Simulation summary

Formula, Case, Theory, Remark, Result
gas-phase oxidative addition Ru(Me-amd)2(CO) + N2H4 → Ru(Me-amd)2(NH2)2(CO), "Me-amd: N,N'-dimethylacetamidinate", ωB97M-V//ωB97X-D3(BJ), this method missed its lab check on activation energies; spin-contaminated, "Δ‡H at 298 K (singlet PES, referenced to separated reactants) 162.1 kJ mol⁻¹"
gas-phase ligand exchange Sn(CH3)4 + Si(CH3)3(N(CH3)2) → Sn(N(CH3)2)(CH3)3 + Si(CH3)4, -, PBE0-D3(BJ)//ωB97X-D3(BJ), not checked against measurements, "Δ‡H at 298 K (singlet PES, referenced to separated reactants) 204.4 kJ mol⁻¹"
the gas-phase abstraction Ti(CH3CH(CH3)O)4 + CH3 → Ti(CH3CH(CH2)O)(CH3CH(CH3)O)3 + CH4, -, r²SCAN-D4//ωB97X-D3(BJ), the same calculation in ωB97M-V missed its lab check on activation energies, ΔH‡(298 K) relative to separated reactants on the doublet surface 37.0 kJ mol⁻¹
the gas-phase ligand exchange SiBr(CH3)3 + Al(CH3)3 → Si(CH3)4 + Al(CH3)2Br, -, r²SCAN-D4//ωB97X-D3(BJ), not checked against measurements, "Δ‡H at 298 K (singlet PES, referenced to separated reactants) 85.2 kJ mol⁻¹"
gas-phase insertion SiH(N(CH3)2)3 + SiF2 → CH3N(CH3)Si(N(CH3)2)(SiHF2)N(CH3)CH3, -, PBE0-D3(BJ)//ωB97X-D3(BJ), the same calculation in ωB97M-V missed its lab check on activation energies, "Δ‡H at 298 K (singlet PES, referenced to separated reactants) 51.3 kJ mol⁻¹"
gas-phase reaction MoCp2 + Si(OH)(NH2)3 → MoH(OSi(NH2)3)Cp2, second reactant: a molecular model of a silanol on nitride; surface modeled: silicon nitride, PW6B95-D3(BJ)//ωB97X-D3(BJ), not checked against measurements, 298 K activation enthalpy for the triplet channel measured from the separated-reactant asymptote 102.5 kJ mol⁻¹
WF6 + CH3CH2OH → W(CH3CH2O)F5 + HF (gas-phase protonolysis), -, PW6B95-D3(BJ)//ωB97X-D3(BJ), the same calculation in ωB97M-V missed its lab check on activation energies, "Δ‡H at 298 K (singlet PES, referenced to separated reactants) 48.3 kJ mol⁻¹"
RuCl2(CO)3 + HI → RuClI(CO)3 + HCl (gas-phase protonolysis), -, ωB97M-V//ωB97X-D3(BJ), this method missed its lab check on activation energies; the saddle lies below the separated products, "Δ‡H at 298 K (singlet PES, referenced to separated reactants) -71.7 kJ mol⁻¹"
gas-phase ligand metathesis of allyl(cyclopentadienyl)nickel with SiCl4 giving chloro(cyclopentadienyl)nickel and SiCl3CH2CHCH2, -, ωB97M-V//ωB97X-D3(BJ), "not checked against measurements; part of the path wasn't followed, so the barrier may be higher", "Δ‡H at 298 K (singlet PES, referenced to separated reactants) 116.7 kJ mol⁻¹"
exchange reaction SnCl2(g) + SiH2I2(g) → SnClI(g) + SiH2ClI(g), -, r²SCAN-D4//ωB97X-D3(BJ), not checked against measurements, "Δ‡H at 298 K (singlet PES, referenced to separated reactants) 28.5 kJ mol⁻¹"
the gas-phase protolysis Ga(C2H5)(OH)2 + H2O → Ga(OH)3 + C2H6, -, ωB97M-V//ωB97X-D3(BJ), this method missed its lab check on activation energies, "Δ‡H at 298 K (singlet PES, referenced to separated reactants) 69.5 kJ mol⁻¹"
gas-phase reaction Ru(C2H5)Cp(CO)2 + SiH(OSiH3)3 → RuH(C2H5)(CO)2 + Si(OSiH3)3(cyclo[CHCHCHCHCH]), second reactant: a molecular model of a hydride; surface modeled: silica, ωB97M-V//ωB97X-D3(BJ), not checked against measurements, "Δ‡H at 298 K (singlet PES, referenced to separated reactants) 177.3 kJ mol⁻¹"
gas-phase insertion Ni(tmeda)Cl2 + SiF2 → Ni(SiClF2)(tmeda)Cl, tmeda: tetramethylethylenediamine, PW6B95-D3(BJ)//ωB97X-D3(BJ), the same calculation in ωB97M-V missed its lab check on activation energies; spin-contaminated, "Δ‡H at 298 K (singlet PES, referenced to separated reactants) 9.7 kJ mol⁻¹"
MoO2Cl2(g) + CH3C(O)OH(g) → MoO2(CH3C(O)O)Cl(g) + HCl(g), -, r²SCAN-D4//ωB97X-D3(BJ), the same calculation in ωB97M-V missed its lab check on activation energies, "Δ‡H at 298 K (singlet PES, referenced to separated reactants) 10.5 kJ mol⁻¹"
gas-phase addition reaction of WOCl4 with HBr giving W(OH)BrCl4, -, PW6B95-D3(BJ)//ωB97X-D3(BJ), not checked against measurements, "Δ‡H at 298 K (singlet PES, referenced to separated reactants) 80.8 kJ mol⁻¹"
RuCl4 + N2H4 → Ru(NH2NH)Cl3 + HCl (gas-phase protonolysis), -, PBE0-D3(BJ)//ωB97X-D3(BJ), the same calculation in ωB97M-V missed its lab check on activation energies; the saddle lies below the separated products; a ground state's spin is unsure, 298 K activation enthalpy for the triplet channel measured from the separated-reactant asymptote -73.9 kJ mol⁻¹
gas-phase addition Mo((CH3)3CN)2Cl2 + SiH2Cl2 → Mo(SiH2ClNC(CH3)3)((CH3)3CN)Cl3, -, ωB97M-V//ωB97X-D3(BJ), "not checked against measurements; part of the path wasn't followed, so the barrier may be higher", "Δ‡H at 298 K (singlet PES, referenced to separated reactants) 60.4 kJ mol⁻¹"
the gas-phase oxidative addition Ir(Me-amd)(CO) + CH3CH2I → Ir(Me-amd)(C2H5)I(CO), "Me-amd: N,N'-dimethylacetamidinate", PW6B95-D3(BJ)//ωB97X-D3(BJ), the same calculation in ωB97M-V missed its lab check on activation energies; backside and radical paths weren't searched, "Δ‡H at 298 K (singlet PES, referenced to separated reactants) -58.3 kJ mol⁻¹"
the gas-phase oxidative addition IrCl3 + CH3CH2I → Ir(C2H5)Cl3I, -, ωB97M-V//ωB97X-D3(BJ), this method missed its lab check on activation energies; strong spin-orbit coupling is left out; backside and radical paths weren't searched, 298 K activation enthalpy for the triplet channel measured from the separated-reactant asymptote 18.1 kJ mol⁻¹
the gas-phase abstraction W((CH3)3CN)2(N(CH3)2)2 + H → W(CH3C(CH2)(CH3)N)((CH3)3CN)(N(CH3)2)2 + H2, -, PW6B95-D3(BJ)//ωB97X-D3(BJ), the same calculation in ωB97M-V missed its lab check on activation energies, ΔH‡(298 K) relative to separated reactants on the doublet surface 30.5 kJ mol⁻¹
the gas-phase protolysis IrCl3 + HN(CH3)2 → Ir(N(CH3)2)Cl2 + HCl, -, ωB97M-V//ωB97X-D3(BJ), this method missed its lab check on activation energies; strong spin-orbit coupling is left out, "Δ‡H at 298 K (singlet PES, referenced to separated reactants) -13.8 kJ mol⁻¹"
vapor-phase conversion of Rh(CH2CHCH2)(CO)2 into RhH(CH2CHCH2)F(CO)2 via HF oxidative addition, -, PBE0-D3(BJ)//ωB97X-D3(BJ), the same calculation in ωB97M-V missed its lab check on activation energies, "Δ‡H at 298 K (singlet PES, referenced to separated reactants) 152.7 kJ mol⁻¹"
"AlH(CH3)2 + (CH3)2NNH2 → Al(CH3N(CH3)NH)(CH3)2 + H2 (protonolysis, gas phase)", -, CCSD(T)//ωB97X-D3(BJ), the same calculation in ωB97M-V missed its lab check on activation energies, "Δ‡H at 298 K (singlet PES, referenced to separated reactants) -1.5 kJ mol⁻¹"
the gas-phase protolysis WH(O)2Cl + H2 → WH2(O)2 + HCl, -, PW6B95-D3(BJ)//ωB97X-D3(BJ), the same calculation in ωB97M-V missed its lab check on activation energies; the saddle lies below the separated products, "Δ‡H at 298 K (singlet PES, referenced to separated reactants) 134.4 kJ mol⁻¹"